Simulation summary

According to r2SCAN, Sc4Pt2Ag3 (space group P-3m1) has a Sc 3d contribution to N(E_F) in states per eV per Sc atom of 0.85, a Pt 5d contribution to N(E_F) in states per eV per Pt atom of 0.13 and an Ag 4d contribution to N(E_F) in states per eV per Ag atom of 0.046.

At the r2SCAN level, La2Pd3P (space group Fmmm) shows a La 5d contribution to N(E_F) in states per eV per La atom of 0.40, a La 4f contribution to N(E_F) in states per eV per La atom of 0.048, a Pd 4d contribution to N(E_F) in states per eV per Pd atom of 0.14 and a P 3p contribution to N(E_F) in states per eV per P atom of 0.25.